Calculated properties

Y6Ge2SiTe3 (C2/m) | r²SCAN+rVV10 | Y 4d projected DOS at the Fermi level (states/eV per Y atom): 0.13 | Ge 4s projected DOS at the Fermi level (states/eV per Ge atom): 0.00 | Ge 4p projected DOS at the Fermi level (states/eV per Ge atom): 0.12 | Si 3p projected DOS at the Fermi level (states/eV per Si atom): 0.11 | Te 5s projected DOS at the Fermi level (states/eV per Te atom): 0.001 | Te 5p projected DOS at the Fermi level (states/eV per Te atom): 0.054
Rh5Zn2InB2 (P4/mbm) | r²SCAN | Rh 4d projected DOS at the Fermi level (states/eV per Rh atom): 0.35 | Zn 3d projected DOS at the Fermi level (states/eV per Zn atom): 0.006 | In 5s projected DOS at the Fermi level (states/eV per In atom): 0.019 | In 5p projected DOS at the Fermi level (states/eV per In atom): 0.17 | B 2p projected DOS at the Fermi level (states/eV per B atom): 0.13
Zr12AgZn3 (P4/mmm) | r²SCAN | Zr 4d projected DOS at the Fermi level (states/eV per Zr atom): 0.90 | Ag 4d projected DOS at the Fermi level (states/eV per Ag atom): 0.088 | Zn 3d projected DOS at the Fermi level (states/eV per Zn atom): 0.013
Mn4GeSe8 (R-3m) | r²SCAN | Mn 3d projected DOS at the Fermi level (states/eV per Mn atom): 0.32 | Ge 4s projected DOS at the Fermi level (states/eV per Ge atom): 0.15 | Ge 4p projected DOS at the Fermi level (states/eV per Ge atom): 0.13 | Se 4p projected DOS at the Fermi level (states/eV per Se atom): 0.39
YRuAl4 (Pmma) | r²SCAN | Y 4d projected DOS at the Fermi level (states/eV per Y atom): 0.38 | Ru 4d projected DOS at the Fermi level (states/eV per Ru atom): 0.46 | Al 3p projected DOS at the Fermi level (states/eV per Al atom): 0.21
Ca3Ag3Ga (C2/m) | r²SCAN | Ca 3d projected DOS at the Fermi level (states/eV per Ca atom): 0.51 | Ag 4d projected DOS at the Fermi level (states/eV per Ag atom): 0.047 | Ga 4s projected DOS at the Fermi level (states/eV per Ga atom): 0.041 | Ga 4p projected DOS at the Fermi level (states/eV per Ga atom): 1.19
Ba3Rh2Al3 (Pnma) | r²SCAN | Ba 5d projected DOS at the Fermi level (states/eV per Ba atom): 0.54 | Rh 4d projected DOS at the Fermi level (states/eV per Rh atom): 0.31 | Al 3p projected DOS at the Fermi level (states/eV per Al atom): 0.45
Sr2Cu4Ga3Al (P-4m2) | r²SCAN | Sr 4d projected DOS at the Fermi level (states/eV per Sr atom): 0.57 | Cu 3d projected DOS at the Fermi level (states/eV per Cu atom): 0.12 | Ga 4s projected DOS at the Fermi level (states/eV per Ga atom): 0.050 | Ga 4p projected DOS at the Fermi level (states/eV per Ga atom): 0.67 | Al 3p projected DOS at the Fermi level (states/eV per Al atom): 0.51
YMo2Fe10 (Immm) | r²SCAN | Y 4d projected DOS at the Fermi level (states/eV per Y atom): 0.36 | Mo 4d projected DOS at the Fermi level (states/eV per Mo atom): 0.64 | Fe 3d projected DOS at the Fermi level (states/eV per Fe atom): 0.47
Mg4Pd5Au4 (I4/m) | r²SCAN | Pd 4d projected DOS at the Fermi level (states/eV per Pd atom): 0.25 | Au 5d projected DOS at the Fermi level (states/eV per Au atom): 0.072
Hf3NbPd2 (P4/mmm) | r²SCAN | Hf 5d projected DOS at the Fermi level (states/eV per Hf atom): 1.00 | Nb 4d projected DOS at the Fermi level (states/eV per Nb atom): 1.38 | Pd 4d projected DOS at the Fermi level (states/eV per Pd atom): 0.34
SrRhSi (P4/nmm) | r²SCAN+rVV10 | Sr 4d projected DOS at the Fermi level (states/eV per Sr atom): 0.59 | Rh 4d projected DOS at the Fermi level (states/eV per Rh atom): 0.23 | Si 3p projected DOS at the Fermi level (states/eV per Si atom): 0.25